When the reaction Hf(OiPr)4 → Hf(OiPr)3* + OiPr* (Hf(OiPr)4 = tetraisopropoxohafnium) at a full inhibitor layer of (dimethylamino)trimethylsilane (bound by SiMe3(NMe2) → SiC5H14N* + ½ H2; 2.0 per nm²) on bare W(110) surface (1.48 nm² supercell) is calculated with r²SCAN+rVV10 (remark: the inhibitors move aside, over an unknown barrier), the Bader charge of the reacting W atom at the transition state is 0.31 e, the Bader charge of the reacting Hf atom at the transition state is 2.57 e and the Bader charge of the reacting O atom at the transition state is -1.21 e.